Simulation summary

r2SCAN run on CaIr2Al2 (P4/mbm) finished: absorption of a small sphere in water (400 to 700 nm) = 17 μm²/μm³, absorption of a small sphere in water (700 to 1350 nm) = 5.6 μm²/μm³
r2SCAN run on trigonal CaYPd2Ga2 (P-3m1) finished: absorption of a small sphere in water (400 to 700 nm) = 35 μm²/μm³, absorption of a small sphere in water (700 to 1350 nm) = 5.2 μm²/μm³
r2SCAN run on Ti5N3H2 (R-3m) finished: absorption of a small sphere in water (400 to 700 nm) = 17 μm²/μm³, absorption of a small sphere in water (700 to 1350 nm) = 4.5 μm²/μm³
r2SCAN run on SrMg2RhZn (P4/mmm) finished: absorption of a small sphere in water (400 to 700 nm) = 20 μm²/μm³, absorption of a small sphere in water (700 to 1350 nm) = 14 μm²/μm³
r2SCAN run on orthorhombic Sc2MgRh2 (Immm) finished: absorption of a small sphere in water (400 to 700 nm) = 15 μm²/μm³, absorption of a small sphere in water (700 to 1350 nm) = 6.7 μm²/μm³
r2SCAN run on rhombohedral Na2Pt3Ga (R-3m) finished: absorption of a small sphere in water (400 to 700 nm) = 18 μm²/μm³, absorption of a small sphere in water (700 to 1350 nm) = 6.4 μm²/μm³
r2SCAN run on tetragonal YNiIn5 (P4/mmm) finished: absorption of a small sphere in water (400 to 700 nm) = 12 μm²/μm³, absorption of a small sphere in water (700 to 1350 nm) = 4.6 μm²/μm³
r2SCAN+rVV10 run on orthorhombic LaIn2Bi3 (Cmmm) finished: absorption of a small sphere in water (400 to 700 nm) = 12 μm²/μm³, absorption of a small sphere in water (700 to 1350 nm) = 2.7 μm²/μm³
r2SCAN run on monoclinic SrGaSn3 (C2/m) finished: absorption of a small sphere in water (400 to 700 nm) = 11 μm²/μm³, absorption of a small sphere in water (700 to 1350 nm) = 3.2 μm²/μm³
r2SCAN run on Rb2CaNpO6 (Fm-3m) finished: absorption of a small sphere in water (400 to 700 nm) = 8.3 μm²/μm³, absorption of a small sphere in water (700 to 1350 nm) = 0.81 μm²/μm³
r2SCAN run on monoclinic SrIr2Sb2 (C2/m) finished: absorption of a small sphere in water (400 to 700 nm) = 16 μm²/μm³, absorption of a small sphere in water (700 to 1350 nm) = 8.0 μm²/μm³
r2SCAN run on tetragonal VRh6Ga (P4/mmm) finished: absorption of a small sphere in water (400 to 700 nm) = 6.9 μm²/μm³, absorption of a small sphere in water (700 to 1350 nm) = 2.2 μm²/μm³
r2SCAN run on orthorhombic LaYPd2 (Amm2) finished: absorption of a small sphere in water (400 to 700 nm) = 20 μm²/μm³, absorption of a small sphere in water (700 to 1350 nm) = 8.1 μm²/μm³
r2SCAN run on VMn2Ir (Fm-3m) finished: absorption of a small sphere in water (400 to 700 nm) = 7.6 μm²/μm³, absorption of a small sphere in water (700 to 1350 nm) = 3.9 μm²/μm³
r2SCAN run on hexagonal Zr5Ga3O (P6_3/mcm) finished: absorption of a small sphere in water (400 to 700 nm) = 14 μm²/μm³, absorption of a small sphere in water (700 to 1350 nm) = 5.3 μm²/μm³
r2SCAN run on monoclinic Ca2Mg3Au2In (Cm) finished: absorption of a small sphere in water (400 to 700 nm) = 19 μm²/μm³, absorption of a small sphere in water (700 to 1350 nm) = 5.4 μm²/μm³